First-principles data

[TASK on r2SCAN geometries] crystalline InGaZnO₄ (R3m) containing 4.9×10²⁰ cm⁻³ of substitutional Sb on 4% of the Zn positions, crystal with Ga and Zn in separate layers, periodic array of neutral dopants, at the undoped r2SCAN lattice, site symmetry m, no spin-orbit coupling (remark: not checked against measurements): v_doped/v_undoped (band velocity at the Fermi surface, supercell folding corrected) = 0.92, retained spectral weight (unfolded band, Fermi surface) = 93 %, Sb-projected weight of the band at E_F = 1.4 %, replaced-atom character of the undoped band at the Fermi surface = 0.3 %
[LAK on r2SCAN geometries] bulk ZnTe (F-43m) in which 1.56% of the tellurium sites are occupied by antimony (impurity density 2.8×10²⁰ cm⁻³), periodic array of neutral dopants, at the undoped r2SCAN+rVV10 lattice, no spin-orbit coupling (remark: not checked against measurements; its carriers are neither clearly free nor bound): band velocity ratio to the undoped crystal, valence band, unfolded from the dopant superlattice, at the one-hole-per-dopant level = 0.85, spectral weight retained by the unfolded valence band at the level one hole per dopant would reach = 67 %, atom-projected Sb fraction of the valence band at E_F for a hole density equal to the dopant density = 14 %, valence-band projection onto the replaced host atom prior to doping, at the Fermi level of one hole per dopant = 1.3 %
[DFT-r2SCAN] heavily doped InGaZnO₄ (R3m) in which 1.4×10²¹ scandium atoms per cm³ replace 11.1% of the indium atoms, crystal with Ga and Zn in separate layers, periodic array of neutral dopants, at the undoped r2SCAN lattice, no spin-orbit coupling (remark: not checked against measurements): conduction band velocity renormalization v/v_undoped at the nominal Fermi level for one electron per dopant (corrected for Brillouin-zone folding) = 0.98, conduction-band unfolding weight at the nominal Fermi energy for one electron per impurity = 97 %, fraction of conduction-band weight on scandium at the level one electron per dopant would fill to = 0.8 %, host CB weight on the substitution site before doping (at E_F for one electron per dopant) = 3.0 %
[LAK on r2SCAN geometries] InAlP2 (P-4m2) with Cd on 12.5% of the In sites (1.4×10²¹ cm⁻³), ordered alloy, periodic array of neutral dopants, at the undoped r2SCAN lattice, no spin-orbit coupling (remark: not checked against measurements): v_doped/v_undoped (band velocity at the Fermi surface, supercell folding corrected) = 0.94, retained spectral weight (unfolded band, Fermi surface) = 73 %, Cd-projected weight of the band at E_F = 7.8 %, replaced-atom character of the undoped band at the Fermi surface = 2.2 %